NaAlSi₂O₆ jadeite | HSE06@PBE | calculated smallest direct gap 7.442 eV